Within r2SCAN molecular dynamics, one impact of a neutral 25 eV Ar atom on α-cristobalite SiO2(101) with 4.9 single silanols per nm² (incident along the normal, aimed at a point 0.1 Å from the highest Si atom, on a line that passes 0.87 Å from O at the top and 1.68 Å from H 0.1 Å above the top, slab at 0 K) (remark: the total energy wasn't well conserved; one trajectory, not a mean) is found to have a maximum Si recoil energy in the slab of 1.90 eV, a maximum O recoil energy in the slab of 9.69 eV and a maximum H recoil energy in the slab of 0.78 eV.